Task: estimate the DFT-PBEsol result for the (100) surface of Ga5N2P3 [Imm2] (5.4 Å film).
Answer: conduction band minimum below the vacuum level 4.59 eV

Q: What does DFT-HSE06 give for a (010) slab of Rb₂SrSn₂Se₄ [C2/m] (slab thickness = 8.4 Å)?
A: The conduction band minimum below the vacuum level is 2.49 eV.